mBJ predicts that a tellurium-for-antimony substitution (TeSb) in CoSbTi (R3m) (under -2% of biaxial strain in the (111) plane (on the ordered crystal's own axes), 1 in 8) (remark: doubtful: the moment doesn't fit the electron count, so bands are partly filled on this k-mesh) has a net spin moment of the cell of 0.778 μB and a largest spin moment on one atom of 0.132 μB.
PBE predicts that an aluminum-for-gallium substitution (AlGa) in CGaNb2 MAX phase (P63/mmc) (25% Al) has a lattice constant a of 3.131 Å, a lattice constant c of 13.71 Å, a mean distance from the doped site to its 12 nearest neighbours of 3.004 Å and a change in volume per atom of 0.055 %.
PET-MAD-S 1.6 (machine-learned potential) predicts that the (11-20) face of ordered Ga0.5Al0.5As0.75Sb0.25 (R3m) (8.2 Å film) has a surface energy of 0.68 J/m².
WC gives ordered Mg0.5Zn0.5O (P-4m2) a shear modulus (Hill average) of 36.62 GPa, a Young's modulus (Hill average) of 100.5 GPa, an elastic constant C11 of 205.8 GPa, an elastic constant C12 of 73.47 GPa, an elastic constant C13 of 121.3 GPa and an elastic constant C33 of 142.8 GPa.